Simulation summary

a-HfO2 with F coverage of 6.7 nm⁻², C atom (bonded to H, 2 C and Hf; one of 5 alike) of intact adsorbed HfCp(NMe2)3, coverage 0.84 per nm² by r2SCAN+rVV10 (remark: one small patch, and a learned potential made the glass; the surface is metastable, as it has a lower form) → C–H bond length 1.08 Å, C–C bond length 1.41 Å, C–Hf bond length 2.58 Å, vertical distance above the highest heavy atom of the adsorbate-free surface 1.7 Å
α-cristobalite SiO2(101) with 2.4 OSiMe3 and 2.4 OH per nm², C atom (in a molecule with no bond to the surface; bonded to H and 2 C) of intact adsorbed 2,2,6,6-tetramethyl-3,5-heptanedione (enol), coverage 0.61 per nm² by r2SCAN+rVV10 (remark: one of several forms of this termination) → C–H bond length 1.08 Å, min. C-C bond distance 1.37 Å, maximum C–C bond length 1.43 Å, vertical distance above the highest heavy atom of the adsorbate-free surface 1.3 Å